Simulation summary

| Compound | Space group | Case | Theory | Remark | Result |
|---|---|---|---|---|---|
| GaInO₄Zn | P2/m, monoclinic | V_O–V_Ga complex, cation-ordered structure, O site coordinated by 2 Ga + 2 Zn (mean distance 1.99 Å), total magnetic moment 1 μB for q = 0 and 0 μB for q = -1 | hybrid DFT (HSE06) | such values missed their lab check | E(q = 0, R_eq of q = -1) − E(q = 0, R_eq of q = 0) 0.79 eV; Huang-Rhys parameter for charge state 0, from the relaxed geometry of charge state -1 26; effective harmonic phonon energy of the q = 0 potential energy curve in the 0/-1 configuration coordinate diagram 24 meV; E(q = -1, R_eq of q = 0) − E(q = -1, R_eq of q = -1) 1.19 eV; Huang-Rhys parameter for charge state -1, from the relaxed geometry of charge state 0 35; effective harmonic phonon energy of the q = -1 potential energy curve in the 0/-1 configuration coordinate diagram 30 meV |
| a-InGaZnO (In:Ga:Zn = 1:2:1) | - | O atom (bonded to 1 In and 2 Ga; 2.76 Å from the defect) at an O vacancy holding one H (charge +1; as H on metal; the missing O was bonded to 1 In, 2 Ga and 1 Zn; nearest metals Zn at 1.9 Å, In at 2.0 Å, Ga at 2.4 Å, Ga at 2.9 Å and Ga at 3.2 Å) | DFT (r2SCAN) | not checked against measurements; a learned potential made the glass; includes a lasting rearrangement of the glass; without the cell's charged background, about 0.2 eV higher per unit of positive charge; with the core hole its sign may differ | initial-state O 1s core-level shift (CLS) from the mean O binding energy in the defect-free film 0.05 eV; initial-state contribution to the O 1s binding energy shift, referenced to the same atom with no defect present 0.18 eV |
| a-InGaZnO (In:Ga:Zn = 2:1:3) | - | In atom (bonded to 6 O; to 5 O without the defect; 3.88 Å from the defect) at an O vacancy (charge 0; the missing O was bonded to 1 In, 1 Ga and 2 Zn; nearest metals Ga at 1.7 Å, In at 1.9 Å, Zn at 2.0 Å, Zn at 2.6 Å and Ga at 2.8 Å) | DFT (r2SCAN) | not checked against measurements; a learned potential made the glass; it may ionize in a larger cell; with the core hole its sign may differ | initial-state In 1s core-level shift (CLS) from the mean In binding energy in the defect-free film -0.44 eV; initial-state contribution to the In 1s binding energy shift, referenced to the same atom with no defect present -0.23 eV |
| Mo | Im-3m | (4 3 -1) surface, unreconstructed, vicinal to (110) | DFT (PBEsol) | not checked against measurements | surface energy γ 3.3 J/m2 |
| gaseous RhO2 | - | - | PBE0-D3(BJ) | - | distance from the Rh center to the coordinated O atom 1.66 Å; central-atom Rh partial charge, IAO scheme 1.10 e; q(Rh) from Bader analysis, central atom 1.30 e |
| Sn-O bond breaking by F⁻(aq) in SnO₂ modeled as a Sn(OH)₂F-OSn(OH)₃ cluster | - | pathway with the entering group first bound to the metal, at 1 M etchant with 3 more explicit waters | ωB97M-V/C-PCM//B3LYP-D4 | this method missed its lab check; the metal has fewer neighbors than in many solids, so may react far more easily than its film; the metal may hold too few waters; ωB97M-V's barriers on metals are below measured ones; forms with a further bridge, which can be much lower, were left out | Gibbs energy of activation at 25 °C taken as the largest increase from the reactants or any preceding minimum 52.0 kJ/mol; decadic logarithm of the Eyring–Polanyi rate per bond in s⁻¹ at 25 °C with etchant at 1 mol dm⁻³ 3.7 |
| hexafluorobutadiene adsorbed on bare β-Ga2O3(010) | - | not dissociated, surface concentration 0.73E14 cm-2 | r2SCAN+rVV10 | not checked against measurements; the surface is metastable, as it has a lower form; at best metastable, as a reacted form is lower in r2SCAN+rVV10; a bond of the surface opens | adsorption energy E_ads (negative = exothermic) -3.00 eV |
| β-N₄Si₃ | - | Sb_N center, at the N site with 3 Si neighbors (average distance 1.74 Å), spin moment 0 μB in the -2 charge state and 1 μB in the -3 charge state | HISS | it has rearranged away from the named sites; one charge is never the lowest (negative U); such values missed their lab check | vertical absorption energy for exciting an electron from the defect at charge -3 to the conduction band 1.90 eV; vertical emission energy for radiative capture of a hole by the defect in charge state -3 4.72 eV |
| gaseous Pb(OtBu)2 | - | - | PBE0-D3(BJ) | - | shortest Pb-O bond in the coordination sphere of the central atom 2.067 Å; longest Pb-O bond length, centre to ligand 2.103 Å; intrinsic atomic orbital partial charge on the central lead 0.94 e; Bader partial charge on the Pb centre 1.24 e |
| amorphous-phase Si₂N₂O | - | reaction Si-O + HF → Si-F + H-O of one molecule with one Si-O bond, one bond selected for low E_TS, r = 1.63 Å, θ(Si–O–Si) = 122°, nearest neighbors of attacked Si: 3 O and 1 N, of leaving O: 2 Si | r2SCAN+rVV10 | a learned potential made the glass | ZPE correction to the energy of the unreacted molecule next to the bond (relative to the free gas and bare glass) 0.07 eV |
| one Ni atom on free-standing monolayer 1H-MoSe2 with two neighbouring empty Se columns | - | - | rev-vdW-DF2 on r2SCAN+rVV10 geometries | the same calculation in r2SCAN+rVV10 missed its lab check | binding energy at the most stable site, relative to the free atom (positive = bound) 4.64 eV; saddle-point energy for permeation relative to the free atom -4.31 eV; energy at the most stable site relative to an adatom on the pristine sheet -1.63 eV; energy relative to an adatom on the pristine sheet at the transition state for passing through -1.30 eV |
| amorphous TiO₂ with 4.1 OH per 100 Å² of surface | - | tetrakis(dimethylamido)hafnium adsorbed on a full inhibitor layer of pyridine (bound by pyridine + H* → C5H6N*; 1.4 per nm²), in-plane cell area 1.46 nm² | transition-state theory on optB88-vdW//r2SCAN+rVV10 | not checked against measurements; one patch of a glass that a learned potential made; the reference layer relaxed to a lower form; with estimated vibrations | Arrhenius E_a for molecular desorption at 250 °C 1.82 eV; log10[k_des,mol (s⁻¹)] at 150 °C 1.2; log10[k_des,mol (s⁻¹)] at 250 °C 5.4; log10[k_des,mol (s⁻¹)] at 350 °C 8.2 |
| Lu-substituted wurtzite Ga₀.₇₅Sc₀.₂₅N (16.7% cation-site substitution) | - | zero stress, single Ga₂₈Sc₁₂Lu₈N₄₈ SQS, homogeneous polarization switching via the nonpolar h-BN-like phase | DFT (PBEsol) | not checked against measurements | energy barrier to polarisation reversal, ΔE_b 135.8 meV per formula unit; E_reversed − E_initial (dopants fixed in place) -1.3 meV per formula unit; switched charge density along c divided by two (P_s) 106.6 μC cm⁻² |
| amorphous In-Ga-Zn oxide (In:Ga:Zn = 1:4:1) | - | O atom (neighbours Ga at 1.81 Å (which has 3 O), Ga at 1.92 Å (6 O), Ga at 1.94 Å (5 O); 3.24 Å from the defect) at an O vacancy (charge +1; the missing O was bonded to 1 In, 2 Ga and 1 Zn; nearest metals Ga at 1.7 Å, Zn at 2.0 Å, Ga at 2.3 Å, In at 2.4 Å and Ga at 3.5 Å) | HSE06 on r2SCAN geometries | not checked against measurements; a learned potential made the glass; this form is never the stable one in HSE06 | A_iso(¹⁷O) -26.4 MHz; principal ¹⁷O HFCC (smallest in magnitude) -17.0 MHz; ¹⁷O hyperfine tensor eigenvalue of second-largest magnitude -17.5 MHz; largest-magnitude principal value of the ¹⁷O hyperfine tensor -44.7 MHz |
| ferroelectric LiNbO₃ | - | Niᵢ center | DD-RSH-CAM | a lower state may be missing; a charge may not be stable; this method missed its lab check on levels | zero-phonon transition energy for electron capture by the q = +3 defect 4.66 eV; lattice relaxation energy for electron capture by the +3 charge state 1.24 eV; mean phonon energy E_ph for capture of an electron by the +3 charge state 61 meV; lower bound on the HR factor for electron capture at charge +3 20.6; classical barrier for nonradiative electron capture in the +3 charge state 2.35 eV; luminescence band maximum for radiative capture of an electron by the defect with charge +3 3.42 eV |
| titanium segregated at the Mo(110)∥Ru(0001) coincidence interface | - | 1 solute per 1.05 nm², 15:16 surface unit cell match, twist angle 24.7°, Ru strain 3% and 0.9% | RPBE | the same calculation in r2SCAN missed its lab check; an idealized interface, with no sites tried inside the Ru | change in ideal work of separation per segregant atom, Rice-Wang thermodynamic model, segregant on the Ru fracture surface (negative if embrittling) 0.24 eV |
| Si-I | - | Ce_Si center | DD-RSH-CAM | not converged with the cell's size; a charge may not be stable; unreliable, as a larger cell changes the relaxation energy greatly; not checked against measurements | average vibrational quantum for hole capture by a center of charge 0 29 meV |
| interface between fcc Cu(111) and CsCl-type IrAl(110) | - | written bottom/top, 12:5 surface unit cells matched, mismatch strain up to 1.7%, each crystal twisted by 5° from the previous one (close-packed rows) | LAK + Landauer transport | the same calculation in r2SCAN missed its lab check on sharp joins of pure metals; an idealized interface | resistance-area product 6.27 fΩ m²; average probability that an electron coming from the lower Cu is reflected 89.5 %; mean backscattering probability for electrons from the upper IrAl 58.4 %; Landauer conductance divided by cross-sectional area 0.1178 ×10¹⁵ S/m² |
| gaseous IrMe(CO)4⁺ | - | doublet, cation of: tetracarbonyl(methyl)iridium | ωB97X-D3(BJ) | - | zero-point vibrational energy 1.918 eV |
| gaseous Fe(CO)4(NCMe) | - | name: (acetonitrile)tetracarbonyliron | binary-encounter-Bethe (BEB) theory on Hartree-Fock orbitals with an ωB97M-V threshold | not checked against measurements; its ionization threshold is unsure; Hartree-Fock's electronic state may differ from DFT's | total electron impact ionisation cross-section at 50 eV 16.6 Å²; total electron impact ionisation cross-section at 70 eV 18.8 Å²; total electron impact ionisation cross-section at 100 eV 19.5 Å²; total electron impact ionisation cross-section at 200 eV 17.0 Å²; total electron impact ionisation cross-section at 500 eV 10.8 Å²; total electron impact ionisation cross-section at 1000 eV 6.81 Å² |
| the gas-phase dissociation SbH2I⁺ → SbH2 + I⁺ | - | - | ωB97M-V//ωB97X-D3(BJ) | not checked against measurements | reaction energy for dissociation at 0 K 3.22 eV |
| AlCTi₂ | P6₃/mmc, hexagonal | B interstitial migration | RPBE on rescaled r2SCAN geometries | not checked against measurements | E_m (3D diffusion, without ZPE) 2.66 eV; E_m for 3D diffusion (incl. r2SCAN ZPE) 2.69 eV |
| CH3C(CH2)CH2 adsorbed on W(110) | - | - | rev-vdW-DF2 | - | minimum adsorbate–surface C–W distance 2.17 Å; minimum adsorbate–surface H–W distance 2.08 Å; d_max(C-H) within the adsorbate 1.16 Å; d_max(C-C) within the adsorbate 1.50 Å |
| gaseous AuMe3⁺ | - | doublet, cation of: trimethylgold | ωB97X-D3(BJ) | - | shortest distance from the central gold atom to a ligand carbon atom 2.034 Å; maximum centre-to-ligand Au–C distance 2.141 Å; smallest C–Au–C bond angle 93 deg; maximum C-Au-C angle 162 deg |
| GaN(101̄0) clean surface | - | reaction NH2N(CH3)2(g) → NH2* + N(CH3)2* (dissociative adsorption; NH2 goes to the N atom and N(CH3)2 to the Ga atom) at two top atoms that surface each other across a trough (bare Ga and bare N), in-plane supercell area 1.32 nm² | RPBE//r2SCAN+rVV10 | r2SCAN+rVV10 missed its lab check on barriers | activation barrier relative to the adsorbed state 2.27 eV; TS energy vs. separated reactants 1.22 eV; activation energy of the reverse reaction 1.55 eV |
| α-cristobalite SiO2(101) with 4.9 F per nm² | - | etch step (*O)2SiF2 + H(g) → (*O)SiHF2 + *O• (H• breaking the Si-O back bond, from the Si side; once the site has reacted with 1 HF), 1.63 nm² cell | transition-state theory on HSE06-D3(BJ)//r2SCAN+rVV10 | this method missed its lab check on barriers; semilocal DFT tends to lower or remove radicals' barriers | log10 of the rate of passing over the activation barrier in s⁻¹ per available site, gas reactant at 1 Torr, 25 °C -39.9; log10 of the rate of passing over the activation barrier in s⁻¹ per available site, gas reactant at 1 Torr, 250 °C -20.6; log10 of the rate of passing over the activation barrier in s⁻¹ per available site, gas reactant at 1 Torr, 600 °C -10.4 |
| Sc-substituted wurtzite AlN (8.33% cation-site substitution) | - | (0001) film, in-plane biaxial strain +1%, a single quasi-random Al₄₄Sc₄N₄₈ configuration | DFT (PBEsol) | the same calculation in r2SCAN+rVV10 missed its lab check | high-frequency dielectric constant perpendicular to the c axis 4.79; electronic dielectric constant along [0001] 5.03 |
| La,Nb-codoped polar orthorhombic Hf₀.₅Zr₀.₅O₂ (Pca2₁) with 12.5% La and 12.5% Nb on the cation sites | - | fully relaxed at zero stress, one Hf₁₂Zr₁₂La₄Nb₄O₆₄ special quasirandom structure, uniform switching path that exchanges the polar and spacer layers | DFT-LDA | the same calculation in r2SCAN+rVV10 missed its lab check; real films switch at far lower fields | intrinsic coercive field from the maximum slope of the switching path, forward 6.8 MV/cm; intrinsic E_c from the steepest slope of the path (backward) 10.4 MV/cm |
| Ge₂Ni₂Y | I4/mmm, tetragonal | (110) single crystal, transport along [11̄1], fully diffuse surface scattering (p = 0) | r2SCAN + a Boltzmann size-effect model | not checked against measurements; its bulk resistivity comes from a calculation that missed its lab check | square-wire resistivity at 295 K and 5 nm linewidth 38.6 uOhm cm; square-wire resistivity at 295 K and 10 nm linewidth 28.2 uOhm cm; square-wire resistivity at 295 K and 20 nm linewidth 23.2 uOhm cm |
| gaseous AlCl(NEtMe) | - | name: chloro(ethylmethylamido)aluminium | r2SCAN-D4//ωB97X-D3(BJ) | not checked against measurements | ionisation energy (vertical) 7.91 eV; adiabatic ionisation potential (AIP) for forming the rearranged cation 6.67 eV; EA_v 0.94 eV; adiabatic electron affinity (AEA) 1.54 eV; E(neutral) − E(anion) at the anion's equilibrium geometry 1.99 eV |
| wurtzite-phase AlN(0001) capacitor with MoO₂-terminated SrMoO₃(001) top and bottom electrodes shorted together | - | 8 cation planes thick, cubic perovskite SrMoO3 strained to fit the film, single domain | PBEsol with a finer k-mesh on r2SCAN+rVV10 geometries | the same calculation in r2SCAN+rVV10 missed its lab check; an electrode reconstructed; an interface reacted; sensitive to spin; includes any change in the interface's bonding | Δφ_Bn on switching P from pointing toward the electrode to pointing away from it 1.19 eV |
| rs-AlN with 45.8 cation% Sc | - | unstressed, disorder represented by a single Al₂₆Sc₂₂N₄₈ quasirandom cell | r2SCAN+rVV10 | - | average Bader charge per Al atom 2.52 e; average Bader charge per Sc atom 1.89 e; average Bader charge per N atom -2.23 e |